First-principles data

Ccce AuSn4(110) on P21/m Nb2Se3(10-1) by r²SCAN+rVV10 → work of separation 0.58 J/m², shortest distance across 2.84 Å, contact potential -0.49 eV